DFT results

Calculations on the (10-10) surface of Y3Au5 in P-62m (6.3 Å film) with r²SCAN+SOC yield an electron work function of 3.61 eV. With HSE, we obtain for a (101)-oriented film of Bi2 Ti1 (t ≈ 9 Å, outermost Bi atoms replaced with Pb) a near-Fermi-level density of states (DOS, window half-width ≈ 0.2 eV) of 0.464 states/eV per atom. With MACE-MPA-0 (machine-learned potential), we obtain for the V_Sn^0 defect (site 1 of 6) in Ge9 Si1 Sn6 in #8 (32-atom host supercell, chemical potentials taken from the elemental phases) (remark: doubtful: a label or description may not fit the structure that was computed) a defect formation energy of 0.82 eV. With GGA-PBEsol, we obtain for B3 In1 N4 in #156 a near-Fermi-level density of states (DOS, window half-width ≈ 0.2 eV) of 0.144 states/eV per atom, a polycrystalline shear modulus in the Voigt-Reuss-Hill approximation of 151.4 GPa, a Young's modulus (Voigt–Reuss–Hill average) of 381.0 GPa, a stiffness matrix element C11 of 435.4 GPa, a stiffness matrix element C12 of 102.5 GPa and a stiffness matrix element C13 of 185.0 GPa. With r²SCAN, we obtain for the (0001) facet of O1 Sc6 Sn2 in #164 (thickness t = 20.4 Å) an E_surf of 1.29 J m-2. With HSE, we obtain for the (10-10) surface of Ba2SrS3 in P-3m1 (3.8 Å film) a VBM depth below vacuum of 4.00 eV. With r²SCAN+rVV10, we obtain for the (11-20) surface of CaBSi in P-6m2 (8.8 Å film) (remark: doubtful: it includes the strain energy of another functional's geometry) an E_surf of 1.64 J m-2. Calculations on the Mn_Co defect in Co1 Mg4 in #15 (1/6 substitution) with WC yield a near-Fermi-level density of states (DOS, window half-width ≈ 0.4 eV) of 0.581 states/eV per atom, a near-EF spin polarization of -34.78 %, a total spin moment per cell of 7.772 μB and a largest atomic spin magnetic moment of 3.429 μB. With HISS, we obtain for Ge3 Pd1 Pt1 Si1 V6 in #6 a calculated bandgap energy of 0.00 eV. Calculations on KLi2SbSe4 in I-42m with PET-OMAD-S (machine-learned potential) yield a bulk modulus of 22 GPa. Calculations on the Pb_Ag defect in Ag3 S1 Se3 Ta1 in #160 (1/12 substitution) with GGA-PBEsol yield a calculated largest eigenvalue gap in the neighborhood of the Fermi level of 1.264 eV and a calculated energy of the lowest unoccupied state relative to the highest occupied state of 0.000 eV. Calculations on In1 Pd2 Sb1 in #14 with r²SCAN yield a cell length a of 7.892 angstrom, a lattice parameter b of 6.377 angstrom, a unit-cell edge length c of 6.209 angstrom, a ρ of 9.553 g/cm³, an average nearest-neighbor distance of 2.667 angstrom and a ∠(a, c) of the conventional cell of 90.12 °.